Q: What does PET-MAD-S 1.6 (machine-learned potential) give for NiAs-type PtSb in P6_3/mmc, no. 194 (remark: without LO-TO splitting)?
A: The highest phonon wavenumber at q = 0 (without LO–TO splitting) is 169 cm⁻¹.

Task: estimate the CHGNet 0.3.0 (machine-learned potential) result for AlB2-type NbB2 in P6/mmm (remark: without LO-TO splitting).
Answer: highest phonon wavenumber at q = 0 (without LO–TO splitting) 497 cm⁻¹